Calculations on Se substituting for Te (next to 3 Ge and 3 Sc) in a sheet of ScGeTe3 (1 in 12) with DFT (PBEsol) yield a substitution energy of -0.61 eV.

Calculations on monoclinic K$_2$Li$_2$O$_4$Pb (space group C2/m) with vdW-DF-cx (remark: doubtful: it includes the strain energy of another functional's geometry) yield a ΔE$_f$ of -1.67 eV/atom.

With TPSS, we obtain for As substituting for Se in Be4SeTe3 (space group P-4m2) (1 in 8) (remark: doubtful: it includes the strain energy of another functional's geometry) a substitution energy of 2.01 eV.

With r2SCAN meta-GGA, we obtain for hexagonal Cu$_6$InSn (space group P-6m2) a unit cell dimension a of 5.467 angstrom and a c of 4.306 angstrom.

Calculations on tetragonal Ni$_8$Ru (space group I4/mmm) with PET-OMat-S (machine-learned potential) yield a V/N of 11.2 Å³ per atom.

Calculations on In2Al5GaTe4S4 (space group Cm) with TM (remark: doubtful: it includes the strain energy of another functional's geometry) yield a ΔE$_f$ of -0.45 eV/atom.

With DFT (PBEsol), we obtain for the neutral nickel vacancy in tetragonal Ge$_2$MnNiSr (space group I-4m2) (25-atom supercell, elemental reference states) a defect formation enthalpy ΔH$_f$ of 1.44 eV.

Calculations on monoclinic Se$_8$SnTaZr$_2$ (space group Pm) with rVV10 yield a DOS near E$_F$ (about ±0.4 eV) of 0.291 states/eV per atom.